{"compound": "scandium trialuminide", "space_group": "Pm-3m", "system": "L12 phase, uniaxially strained perpendicular to the (110) planes, in-plane lattice constrained", "method": "r2SCAN", "remark": "past the first instability in r2SCAN", "interatomic distance of the most elongated Al-Sc neighbor pair at 24% strain in tension [Å]": 3.580, "interatomic distance of the most elongated Al-Sc neighbor pair at 27% strain in tension [Å]": 3.666, "interatomic distance of the most elongated Al-Sc neighbor pair at 30% strain in tension [Å]": 3.753, "interatomic distance of the most elongated Al-Sc neighbor pair at 33% strain in tension [Å]": 3.840, "interatomic distance of the most elongated Al-Sc neighbor pair at 36% strain in tension [Å]": 3.926, "interatomic distance of the most elongated Al-Sc neighbor pair at 39% strain in tension [Å]": 4.013}